DFT results

TaP (tantalum phosphide) (I4_1md), +1.5% isotropic strain within the (100) plane / GGA-PBEsol / optical reflectivity at a wavelength of 589 nm: 49.84 % / refractive index at a wavelength of 589 nm: 4.312 / refractive index at a wavelength of 193 nm: 2.457 / absorption index k at 193 nm: 2.700
cadmium magnesium copper arsenide (Cd3Mg2Cu2As4) (P-3m1) / r²SCAN / optical reflectivity at a wavelength of 589 nm: 47.06 % / refractive index at a wavelength of 589 nm: 3.841 / absorption index k at 589 nm: 2.364 / refractive index at a wavelength of 193 nm: 1.125 / absorption index k at 193 nm: 2.225
SiC (silicon carbide) (P3m1), sheared by +2.25% between the [11-20] and [0001] axes / HSE06+BSE / optical reflectivity at a wavelength of 589 nm: 21.63 % / refractive index at a wavelength of 589 nm: 2.739; vs experiment: unstrained SiC (phase not stated): refractive index 2.67 (infrared)
lanthanum indium copper telluride (LaInCu2Te4) (P2/m), in the YInCu2Te4 lattice / GGA-PBEsol / optical reflectivity at a wavelength of 589 nm: 42.81 % / refractive index at a wavelength of 589 nm: 4.188 / absorption index k at 589 nm: 1.542 / refractive index at a wavelength of 193 nm: 1.416 / absorption index k at 193 nm: 2.007
titanium cobalt ruthenium silicide (Ti3Co2RuSi3) (Amm2) / GGA-PBEsol / optical reflectivity at a wavelength of 589 nm: 59.27 % / refractive index at a wavelength of 589 nm: 3.606 / refractive index at a wavelength of 193 nm: 1.843 / absorption index k at 193 nm: 1.999
F4 O2 Rb2 Te1 (I4/m), [100] axis strained by -2.25%, remaining dimensions unchanged / r²SCAN / optical reflectivity at a wavelength of 589 nm: 4.667 % / refractive index at a wavelength of 589 nm: 1.551 / absorption index k at 589 nm: 0.000 / refractive index at a wavelength of 193 nm: 1.892 / absorption index k at 193 nm: 0.124
Cs4Sr2Cl4IBr3 (Amm2) / GGA-PBEsol (remark: doubtful) / optical reflectivity at a wavelength of 589 nm: 8.073 % / refractive index at a wavelength of 589 nm: 1.794 / absorption index k at 589 nm: 0.000 / absorption index k at 193 nm: 0.790
stannite Cu2HgSnSe4 (I-42m), -1% biaxial strain in the (001) plane / GGA-PBEsol / optical reflectivity at a wavelength of 589 nm: 32.16 % / refractive index at a wavelength of 589 nm: 3.000 / absorption index k at 589 nm: 1.300 / refractive index at a wavelength of 193 nm: 1.821 / absorption index k at 193 nm: 1.962
zirconium platinum silicide (Zr3Pt2Si4) (C2/m), -0.75% isotropic strain within the (010) plane / r²SCAN / optical reflectivity at a wavelength of 589 nm: 52.27 % / refractive index at a wavelength of 589 nm: 3.448 / absorption index k at 589 nm: 3.018 / refractive index at a wavelength of 193 nm: 1.964 / absorption index k at 193 nm: 2.242
Bi1 S3 Sb2 Sc1 Te3 (Pm) / HSE06+D3(BJ) / optical reflectivity at a wavelength of 589 nm: 50.41 % / refractive index at a wavelength of 589 nm: 5.341 / absorption index k at 589 nm: 1.695 / refractive index at a wavelength of 193 nm: 1.021 / absorption index k at 193 nm: 1.812
cadmium zinc oxide (CdZn3O4) (P-4m2) / GGA-PBEsol / optical reflectivity at a wavelength of 589 nm: 14.08 % / refractive index at a wavelength of 589 nm: 2.053 / absorption index k at 589 nm: 0.487 / refractive index at a wavelength of 193 nm: 2.006 / absorption index k at 193 nm: 0.579 / absorption edge at α = 10 μm⁻¹: 1.583 eV
CuAl3In2Se8 (P-4) / HSE12 / optical reflectivity at a wavelength of 589 nm: 19.95 % / refractive index at a wavelength of 589 nm: 2.614 / absorption index k at 589 nm: 0.002 / refractive index at a wavelength of 193 nm: 2.659 / absorption index k at 193 nm: 1.317
Br7 S1 Ta3 (Cm), -3% [010] uniaxial strain / rev-vdW-DF2 / optical reflectivity at a wavelength of 589 nm: 26.42 % / refractive index at a wavelength of 589 nm: 3.054 / absorption index k at 589 nm: 0.409 / refractive index at a wavelength of 193 nm: 2.620 / absorption index k at 193 nm: 1.623
Al1 As1 In1 P1 (I4_1md) / r²SCAN / optical reflectivity at a wavelength of 589 nm: 43.40 % / refractive index at a wavelength of 589 nm: 4.271 / absorption index k at 589 nm: 1.549 / refractive index at a wavelength of 193 nm: 1.362 / absorption index k at 193 nm: 2.541
intermetallic Zr4TiIn5 (P4/mmm) / TASK / optical reflectivity at a wavelength of 589 nm: 45.51 % / refractive index at a wavelength of 589 nm: 3.060 / absorption index k at 589 nm: 2.445 / refractive index at a wavelength of 193 nm: 1.554 / absorption index k at 193 nm: 2.825
Ca3CoO6 (Fm-3m) / GGA-PBEsol / optical reflectivity at a wavelength of 589 nm: 10.36 % / refractive index at a wavelength of 589 nm: 1.933 / absorption index k at 589 nm: 0.151 / refractive index at a wavelength of 193 nm: 1.988 / absorption index k at 193 nm: 1.378